First-principles data

optB86b-vdW predicts that OsSi2 (space group Cmce) (remark: doubtful: it includes the strain energy of another functional's geometry) has a ΔE_f of -0.4 eV/atom. Experimentally, OsSi2 (Cmce) has a formation enthalpy of -24.6 kcal/mol (298 K).